compound & system & theory & remark & result \\
\hline
gas-phase reaction SiCl2(SMe2) → SiCl2 + Me2S & - & ωB97M(2)//PBE0-D3(BJ) & not checked against measurements & bond-breaking enthalpy at 298 K 69.8 kJ/mol \\
heavily Sb-doped 4H-SiC (P6_3mc) with 2.78% substitution on the Si sublattice (1.3×10²¹ cm⁻³) & periodic array of neutral dopants, site beside 4 C (quasi-cubic), at the undoped r2SCAN lattice, site symmetry 3m, no spin-orbit coupling & r²SCAN & the same calculation in HSE06 missed its lab check; another form is close in energy, and other methods may prefer it & calculated band gap change of the undoped host at the same electron concentration in a jellium background -0.012 eV; optical mass of the pristine host at the same free-electron density with compensating jellium 0.443 mₑ; intraband plasma frequency of the pure host at equal electron doping with a homogeneous neutralizing background 2.05 eV \\
C vacancy with N in place of Si beside it near the interface of SiO2 on the polar faces of 4H-SiC & 3.8 Å into the 4H-SiC from interface 1, the Si face, (0001), of 4H-SiC against SiO2 & TASK & one site in one model; the defect moves or rebonds away from this site; includes a wider rearrangement of the stack; the same calculation in HSE06 missed its lab check & ε(-1/-2) − E_VBM, 4H-SiC 1.69 eV; ε(-2/-3) − E_VBM, 4H-SiC 2.37 eV \\
P in place of one Ti atom in the top plane of the Si/Ti-terminated C54-TiSi2(131) surface & axes a < b < c & r²SCAN+rVV10 on rescaled rev-vdW-DF2 geometries & the same calculation in rev-vdW-DF2 missed its lab check on pure metals; metastable, as the impurity lies lower away from the site & formation energy of substitutional P at the Ti site relative to PH₃(g) − 3/2 H₂(g) and Ti(s) 1.16 eV; segregation energy E_seg with respect to the same type of site at a depth of 4.6 Å (negative if this site is favoured) -2.72 eV \\